{"compound": "CsCl-type ZrOs", "method": "PBE", "formation energy [eV/atom]": -0.54}